Simulation summary

crystal  case  functional  dipole moment [D]
gaseous CoF3  name: cobalt trifluoride  ωB97M-V without VV10//ωB97X-D3(BJ)  0.01